DFT results

1. 1L-GaTe supported on Fe(110): r2SCAN+rVV10 with HSE06 band edges (remark: this method failed a lab check: a barrier's change between two contacts, against spectra) Schottky barrier to the conduction band 0.636 eV, Schottky barrier to the valence band 1.49 eV
2. CoSn(10-10) deposited on Ge2As2Te5(0001): r2SCAN+rVV10 with HSE06 band edges (remark: this method failed a lab check: a barrier's change between two metals on one substrate) Schottky barrier to the conduction band 0.0388 eV, Schottky barrier to the valence band 0.413 eV
3. tetragonal MoO2(100) deposited on SiC2N4(100), fit 4: r2SCAN+rVV10 with HSE06 band edges (remark: this method failed a lab check: a barrier's change between two metals on one substrate) Schottky barrier to the conduction band 3.53 eV, Schottky barrier to the valence band 2.03 eV
4. monolayer SnO on TiS2: r2SCAN+rVV10 with HSE06 band edges (remark: this method failed a lab check: a barrier's change between two contacts, against spectra) Schottky barrier to the conduction band 3.22 eV, Schottky barrier to the valence band 0.768 eV
5. Al(111) deposited on Rb2S(111): r2SCAN+rVV10 with HSE06 band edges (remark: this method failed a lab check: a barrier's change between two metals on one substrate) Schottky barrier to the conduction band -0.0534 eV, Schottky barrier to the valence band 3.01 eV
6. Cu(100) deposited on hexagonal CdSe(10-10), fit 4: r2SCAN+rVV10 with HSE06 band edges (remark: this method failed a lab check: a barrier's change between two metals on one substrate) Schottky barrier to the conduction band 0.00923 eV, Schottky barrier to the valence band 1.45 eV [measured: Cu on CdSe: Schottky barrier for electrons 0.33 eV (300 K, n-type)]
7. Cu(100) deposited on Sr3Ti2O7(001), fit 2: r2SCAN+rVV10 with HSE06 band edges (remark: this method failed a lab check: a barrier's change between two metals on one substrate) Schottky barrier to the conduction band 0.355 eV, Schottky barrier to the valence band 3.10 eV
8. Cu(100) deposited on Cu3VSe4(100): r2SCAN+rVV10 with HSE06 band edges (remark: this method failed a lab check: a barrier's change between two metals on one substrate) Schottky barrier to the conduction band 0.473 eV, Schottky barrier to the valence band 1.22 eV
9. Bi(0001) bonded to YF3(010) (β-YF3 type): r2SCAN+rVV10 with HSE06 band edges Schottky barrier to the conduction band 3.58 eV
10. MoSi2 on InP(110): r2SCAN with HSE06 band edges (remark: this method failed a lab check: a barrier's change between two contacts on one III–V crystal; this method failed a lab check: a barrier's change between two nitrides or other such compounds on Si or Ge) Schottky barrier to the conduction band 0.350 eV, Schottky barrier to the valence band 0.986 eV
11. Lu on Ge(111): r2SCAN with HSE06 band edges Schottky barrier to the conduction band 0.252 eV, Schottky barrier to the valence band 0.401 eV
12. Mo3Si on Si(110): r2SCAN with HSE06 band edges Schottky barrier to the conduction band 0.523 eV, Schottky barrier to the valence band 0.596 eV
13. Ag(110) deposited on KBiS2(10-14): r2SCAN+rVV10 with HSE06 band edges (remark: this method failed a lab check: a barrier's change between two metals on one substrate) Schottky barrier to the conduction band -0.00573 eV, Schottky barrier to the valence band 1.70 eV
14. Ta2C(0001) deposited on Cu2ZnGeSe4(101): r2SCAN+rVV10 with HSE06 band edges (remark: this method failed a lab check: a barrier's change between two metals on one substrate) Schottky barrier to the conduction band -0.221 eV, Schottky barrier to the valence band 1.02 eV
15. Ge(110)–Zr5Si3 interface: r2SCAN with HSE06 band edges Schottky barrier to the conduction band 0.489 eV, Schottky barrier to the valence band 0.164 eV
16. ScGe2(010) deposited on SrS(100): r2SCAN+rVV10 with HSE06 band edges (remark: this method failed a lab check: a barrier's change between two metals on one substrate) Schottky barrier to the conduction band 1.49 eV, Schottky barrier to the valence band 1.93 eV
17. AlAs(110)–TiSi interface: r2SCAN with HSE06 band edges (remark: this method failed a lab check: a barrier's change between two contacts on one III–V crystal; this method failed a lab check: a barrier's change between two nitrides or other such compounds on Si or Ge) Schottky barrier to the conduction band 0.654 eV, Schottky barrier to the valence band 1.34 eV
18. Pd(111) bonded to Ga2O3(100) (β-gallia structure): r2SCAN+rVV10 with HSE06 band edges Schottky barrier to the conduction band 1.07 eV [measured: Pd on Ga2O3 (β): Schottky barrier for electrons 1.29 eV (single crystal, (010) face, 300 K, I-V)]
19. P-6m2 MoC(11-20) on I-42m Zr3GeO8(101): r2SCAN+rVV10 with HSE06 band edges (remark: this method failed a lab check: a barrier's change between two metals on one substrate) Schottky barrier to the conduction band 1.64 eV, Schottky barrier to the valence band 4.07 eV
20. YB2(11-20) deposited on hexagonal CdSe(10-10): r2SCAN+rVV10 with HSE06 band edges (remark: this method failed a lab check: a barrier's change between two metals on one substrate) Schottky barrier to the conduction band 0.0157 eV, Schottky barrier to the valence band 1.44 eV
21. ZrTe3(001) deposited on MgAl2O4(110): r2SCAN+rVV10 with HSE06 band edges (remark: this method failed a lab check: a barrier's change between two metals on one substrate) Schottky barrier to the conduction band 4.78 eV, Schottky barrier to the valence band 2.49 eV
22. Cu(001) bonded to Ta2O5(100) (B-type pentoxide type): r2SCAN+rVV10 with HSE06 band edges Schottky barrier to the conduction band 0.570 eV
23. PdSb2(100) deposited on RbH(100): r2SCAN+rVV10 with HSE06 band edges (remark: this method failed a lab check: a barrier's change between two metals on one substrate) Schottky barrier to the conduction band 2.47 eV, Schottky barrier to the valence band 1.43 eV
24. Cu(111) bonded to CaSnO3(001) (orthorhombic perovskite type): r2SCAN+rVV10 with HSE06 band edges Schottky barrier to the conduction band 0.940 eV
25. TiSe2(0001) deposited on Sc2Si2O7(110): r2SCAN+rVV10 with HSE06 band edges (remark: this method failed a lab check: a barrier's change between two metals on one substrate) Schottky barrier to the conduction band 3.34 eV, Schottky barrier to the valence band 3.04 eV
26. 1L-HfS2 supported on Ir(100): r2SCAN+rVV10 with HSE06 band edges (remark: the sheet didn't stay whole; this method failed a lab check: a barrier's change between two contacts, against spectra) Schottky barrier to the conduction band 0.690 eV, Schottky barrier to the valence band 1.36 eV
27. TiN on ZnS(001): r2SCAN with HSE06 band edges (remark: this method failed a lab check: a barrier's change between two contacts on one III–V crystal; this method failed a lab check: a barrier's change between two nitrides or other such compounds on Si or Ge) Schottky barrier to the conduction band 1.32 eV, Schottky barrier to the valence band 2.04 eV
28. CoGe(100) deposited on tetragonal GeO2(110): r2SCAN+rVV10 with HSE06 band edges (remark: this method failed a lab check: a barrier's change between two metals on one substrate) Schottky barrier to the conduction band 0.192 eV, Schottky barrier to the valence band 3.56 eV
29. W(110) on HfO2(−111) (baddeleyite structure): r2SCAN+rVV10 with HSE06 band edges Schottky barrier to the conduction band 1.85 eV
30. AlP(110)–Os interface: r2SCAN with HSE06 band edges (remark: this method failed a lab check: a barrier's change between two contacts on one III–V crystal; this method failed a lab check: a barrier's change between two nitrides or other such compounds on Si or Ge) Schottky barrier to the conduction band 0.427 eV, Schottky barrier to the valence band 1.83 eV
31. PtTe2(0001) deposited on Mg4Nb2O9(0001): r2SCAN+rVV10 with HSE06 band edges (remark: this method failed a lab check: a barrier's change between two metals on one substrate) Schottky barrier to the conduction band 2.97 eV, Schottky barrier to the valence band 2.27 eV
32. PtSn(10-11) deposited on MnO(100): r2SCAN+rVV10 with HSE06 band edges (remark: this method failed a lab check: a barrier's change between two metals on one substrate) Schottky barrier to the conduction band 1.47 eV, Schottky barrier to the valence band 1.54 eV